First-principles data

We ran LAK on r²SCAN geometries on a Zn atom (bonded to 3 O and 1 H; to 4 O without the defect; 1.77 Å from the defect) at an O vacancy holding one H (charge +1; as H on metal; the missing O was bonded to 1 In, 1 Ga and 2 Zn; nearest metals Ga at 1.9 Å, Zn at 2.0 Å, In at 2.3 Å, Zn at 2.6 Å and Ga at 3.5 Å) in amorphous InGaZnO4 of low density (5.53 g/cm³) (remark: such values missed their lab check; a learned potential made the glass) and found that its C_Q(⁶⁷Zn) is 19.8 MHz.